Simulation summary

Zr3NbAl2C2 in P3m1, no. 156, neutral Zr-on-Nb antisite defect (ZrNb), supercell size: 32 atoms, reference: pure elements by r²SCAN+SOC → formation energy E_f -0.42 eV